First-principles data

Li2CuSbS4 (#121)
functional: r²SCAN shifted to the HSE06 gap
theoretical onset above band gap: 0.12 eV
onset of direct absorption at 10 per μm: 2.23 eV
direct absorption at 589 nm: 3.2 per μm
efficiency of an ideal solar cell 0.5 μm thick by direct absorption: 20.9 %

Rb3CeHo3Se8 (#166)
functional: r²SCAN+rVV10 shifted to the HSE06 gap
remark: 4f levels left out
theoretical onset above band gap: 0.42 eV
onset of direct absorption at 10 per μm: 2.57 eV
direct absorption at 589 nm: 0.16 per μm
efficiency of an ideal solar cell 0.5 μm thick by direct absorption: 14.3 %

KPbP (#186)
functional: r²SCAN+rVV10 shifted to the HSE06 gap
theoretical onset above band gap: 0.12 eV
onset of direct absorption at 10 per μm: 2.03 eV
direct absorption at 589 nm: 12 per μm
efficiency of an ideal solar cell 0.5 μm thick by direct absorption: 25.1 %

Cu3Ga3Te4Se2 (Cc)
functional: r²SCAN+rVV10 shifted to the HSE06 gap
theoretical onset above band gap: 0.08 eV
onset of direct absorption at 10 per μm: 2.17 eV
direct absorption at 589 nm: 8.4 per μm
efficiency of an ideal solar cell 0.5 μm thick by direct absorption: 30.1 %

Cs2AgHgF6 (I4/mmm)
functional: r²SCAN shifted to the HSE06 gap
theoretical onset above band gap: 0.06 eV
onset of direct absorption at 10 per μm: 2.38 eV
direct absorption at 589 nm: 0.00 per μm
efficiency of an ideal solar cell 0.5 μm thick by direct absorption: 15.8 %

Cs2CaEuBi2 (#115)
functional: r²SCAN+rVV10 shifted to the HSE06 gap
theoretical onset above band gap: 0.18 eV
onset of direct absorption at 10 per μm: 3.18 eV
direct absorption at 589 nm: 4.7 per μm
efficiency of an ideal solar cell 0.5 μm thick by direct absorption: 24.9 %

BiMgF6 (#163)
functional: r²SCAN shifted to the HSE06 gap
theoretical onset above band gap: 0.27 eV
onset of direct absorption at 10 per μm: 1.58 eV
direct absorption at 589 nm: 0.00 per μm
efficiency of an ideal solar cell 0.5 μm thick by direct absorption: 9.2 %

Ce4FeO10 (#13)
functional: r²SCAN+U shifted to the HSE06 gap
theoretical onset above band gap: 0.10 eV
onset of direct absorption at 10 per μm: 3.24 eV
direct absorption at 589 nm: 0.00 per μm
efficiency of an ideal solar cell 0.5 μm thick by direct absorption: 16.8 %

Rb3K3Se4S2 (#189)
functional: r²SCAN+rVV10 shifted to the HSE06 gap
theoretical onset above band gap: 2.21 eV
onset of direct absorption at 10 per μm: 4.66 eV
direct absorption at 589 nm: 0.00 per μm
efficiency of an ideal solar cell 0.5 μm thick by direct absorption: 6.5 %

SrY2Te4 (#10)
functional: r²SCAN+rVV10 shifted to the HSE06 gap
theoretical onset above band gap: 1.19 eV
onset of direct absorption at 10 per μm: 2.65 eV
direct absorption at 589 nm: 0.11 per μm
efficiency of an ideal solar cell 0.5 μm thick by direct absorption: 7.2 %

In2TeS5 (#1)
functional: r²SCAN+rVV10 shifted to the HSE06 gap
theoretical onset above band gap: 0.21 eV
onset of direct absorption at 10 per μm: 2.94 eV
direct absorption at 589 nm: 0.00 per μm
efficiency of an ideal solar cell 0.5 μm thick by direct absorption: 6.9 %

orthorhombic BaCu2Se2
functional: r²SCAN shifted to the HSE06 gap
theoretical onset above band gap: 0.07 eV
onset of direct absorption at 10 per μm: 2.62 eV
direct absorption at 589 nm: 5.1 per μm
efficiency of an ideal solar cell 0.5 μm thick by direct absorption: 26.1 %

Cs2CrSe2S (#15)
functional: r²SCAN+rVV10 shifted to the HSE06 gap
theoretical onset above band gap: 0.04 eV
onset of direct absorption at 10 per μm: 1.89 eV
direct absorption at 589 nm: 8.0 per μm
efficiency of an ideal solar cell 0.5 μm thick by direct absorption: 25.3 %

RbFeSeS (C2/m)
functional: r²SCAN+rVV10 shifted to the HSE06 gap
theoretical onset above band gap: 0.12 eV
onset of direct absorption at 10 per μm: 2.48 eV
direct absorption at 589 nm: 0.00 per μm
efficiency of an ideal solar cell 0.5 μm thick by direct absorption: 15.8 %

GeSi (#12)
functional: r²SCAN shifted to the HSE06 gap
theoretical onset above band gap: 0.51 eV
onset of direct absorption at 10 per μm: 2.24 eV
direct absorption at 589 nm: 5.0 per μm
efficiency of an ideal solar cell 0.5 μm thick by direct absorption: 18.8 %

LaYCrN4 (#11)
functional: r²SCAN shifted to the HSE06 gap
theoretical onset above band gap: 0.43 eV
onset of direct absorption at 10 per μm: 3.10 eV
direct absorption at 589 nm: 0.00 per μm
efficiency of an ideal solar cell 0.5 μm thick by direct absorption: 7.2 %

NaTlAg2Cl6 (#146)
functional: r²SCAN+rVV10 shifted to the HSE06 gap
theoretical onset above band gap: 0.35 eV
onset of direct absorption at 10 per μm: 3.03 eV
direct absorption at 589 nm: 0.13 per μm
efficiency of an ideal solar cell 0.5 μm thick by direct absorption: 14.1 %

CuAlAt4 (#82)
functional: r²SCAN shifted to the HSE06 gap with spin–orbit coupling
theoretical onset above band gap: 0.07 eV
onset of direct absorption at 10 per μm: 2.92 eV
direct absorption at 589 nm: 2.4 per μm
efficiency of an ideal solar cell 0.5 μm thick by direct absorption: 21.8 %

Sc2Br3Cl (C2/m)
functional: r²SCAN+rVV10 shifted to the HSE06 gap
theoretical onset above band gap: 0.17 eV
onset of direct absorption at 10 per μm: 1.01 eV
direct absorption at 589 nm: 11 per μm
efficiency of an ideal solar cell 0.5 μm thick by direct absorption: 23.8 %

Cu2ZrSe3 (C2/m)
functional: r²SCAN shifted to the HSE06 gap
theoretical onset above band gap: 0.34 eV
onset of direct absorption at 10 per μm: 2.02 eV
direct absorption at 589 nm: 11 per μm
efficiency of an ideal solar cell 0.5 μm thick by direct absorption: 23.0 %

Ba3Bi2Se6 (C2/m)
functional: r²SCAN+rVV10 shifted to the HSE06 gap
theoretical onset above band gap: 0.71 eV
onset of direct absorption at 10 per μm: 2.60 eV
direct absorption at 589 nm: 1.7 per μm
efficiency of an ideal solar cell 0.5 μm thick by direct absorption: 16.9 %

MgBi (#19)
functional: r²SCAN+rVV10 shifted to the HSE06 gap
theoretical onset above band gap: 0.13 eV
onset of direct absorption at 10 per μm: 1.03 eV
direct absorption at 589 nm: 55 per μm
efficiency of an ideal solar cell 0.5 μm thick by direct absorption: 5.8 %

Ag2InGaO4 (#164)
functional: r²SCAN shifted to the HSE06 gap
theoretical onset above band gap: 1.97 eV
onset of direct absorption at 10 per μm: 4.46 eV
direct absorption at 589 nm: 0.00 per μm
efficiency of an ideal solar cell 0.5 μm thick by direct absorption: 0.6 %

Hg4MnTe5 (#82)
functional: r²SCAN+rVV10 shifted to the HSE06 gap
theoretical onset above band gap: 0.03 eV
onset of direct absorption at 10 per μm: 1.84 eV
direct absorption at 589 nm: 19 per μm
efficiency of an ideal solar cell 0.5 μm thick by direct absorption: 22.4 %